Sr3Ga3Si2SbO14 in #150; DFT (PBEsol); photon energy at which the absorption coefficient reaches 10 μm⁻¹: 4.463 eV; reflectance (589 nm): 9.599 %; refractive index n (λ = 589 nm): 1.898; imaginary refractive index (589 nm): 0.000; refractive index n (λ = 193 nm): 2.325; imaginary refractive index (193 nm): 0.316
SrCaMg2Zn2Ge4 in C222, +2% uniaxial strain along [001]; PET-OMAD-S (machine-learned potential); E(ε) − E(0): 1.537 meV/atom; uniaxial normal stress (compression negative): 1.137 GPa
ordered Ba0.5Sr0.5Cd in #160; MACE-MPA-0 (machine-learned potential); GH: 8.35 GPa; VRH-averaged elastic modulus E: 21.11 GPa; elastic stiffness c11: 32.93 GPa; elastic stiffness c12: 14.61 GPa; elastic stiffness c13: 9.04 GPa; elastic stiffness c33: 15.54 GPa
Y3Ta2N5O2 in #139; DFT (PBEsol); V/N: 13.1 Å³/atom
MgSn3O4 in I4mm, +3.6% shear strain between [110] and [001]; DFT-LDA; CBM effective mass: 0.47 m0
MnNi6Zn in #187, -1.2% uniaxial strain parallel to [1-100]; DFT (PBEsol); net magnetic moment μ: 0.70 μB per atom
Y3CuAg2Sn3 in P-62m; DFT (PBEsol); V/N: 21.9 Å³/atom
NaAg3HfTe4 in P-43m, +2.4% uniaxial strain along [001], other dimensions held; r2SCAN meta-GGA; hole effective mass (harmonic mean over directions): 0.530 m0; E(ε) − E(0): 2.332 meV/atom; uniaxial normal stress (compression negative): 0.959 GPa